Calculated properties

monoclinic Cs₃KRb₂Au₃Br₃ in Cm, #8 by r2SCAN → static dielectric constant 6